Simulation summary

crystal & space group & method & result \\
\hline
LaAu$_3$In$_4$ & No. 123 & DFT (r2SCAN) & lanthanum electric field gradient (V$_{zz}$) 10.8 ×10²¹ V/m²; η of the EFG at La 0.00; magnitude of e²qQ/h at the La site 53.9 MHz; highest ν$_{NQR}$(La) 11.6 MHz; indium electric field gradient (V$_{zz}$) -2.40 ×10²¹ V/m²; η of the EFG at In 0.30 \\
Sc2Zn3Sn3 & Pmmm & DFT (r2SCAN) & scandium electric field gradient (V$_{zz}$) -0.25 ×10²¹ V/m²; η of the EFG at Sc 0.66; magnitude of e²qQ/h at the Sc site 1.33 MHz; highest ν$_{NQR}$(Sc) 0.272 MHz \\
WMn$_4$Ru & No. 216 & DFT (r2SCAN) & tungsten electric field gradient (V$_{zz}$) -11.3 ×10²¹ V/m²; η of the EFG at W 0.00; manganese electric field gradient (V$_{zz}$) -3.37 ×10²¹ V/m²; η of the EFG at Mn 0.03; magnitude of e²qQ/h at the Mn site 26.9 MHz; highest ν$_{NQR}$(Mn) 8.07 MHz \\
Ca$_6$Sn$_2$ON & No. 225 & DFT (r2SCAN) & nitrogen electric field gradient (V$_{zz}$) 0.00 ×10²¹ V/m² \\
Ti$_4$Sb$_2$N & No. 139 & DFT (r2SCAN) & antimony electric field gradient (V$_{zz}$) -2.33 ×10²¹ V/m²; η of the EFG at Sb 0.11; magnitude of e²qQ/h at the Sb site 30.6 MHz; highest ν$_{NQR}$(Sb) 9.16 MHz; nitrogen electric field gradient (V$_{zz}$) 0.90 ×10²¹ V/m²; η of the EFG at N 0.12 \\
Y4Zr2Sn3N3 & C2/c & DFT (r2SCAN) & zirconium electric field gradient (V$_{zz}$) 4.04 ×10²¹ V/m²; η of the EFG at Zr 0.27; magnitude of e²qQ/h at the Zr site 17.2 MHz; highest ν$_{NQR}$(Zr) 5.08 MHz \\
SrIr2Sb2 & P21/m & DFT (r2SCAN) & strontium electric field gradient (V$_{zz}$) -2.39 ×10²¹ V/m²; η of the EFG at Sr 0.98; magnitude of e²qQ/h at the Sr site 17.6 MHz; highest ν$_{NQR}$(Sr) 2.70 MHz \\
LaMgCu2Ga2 & P-3m1 & DFT (r2SCAN) & lanthanum electric field gradient (V$_{zz}$) -3.59 ×10²¹ V/m²; η of the EFG at La 0.00; magnitude of e²qQ/h at the La site 17.9 MHz; highest ν$_{NQR}$(La) 3.83 MHz; magnesium electric field gradient (V$_{zz}$) 0.17 ×10²¹ V/m²; η of the EFG at Mg 0.00 \\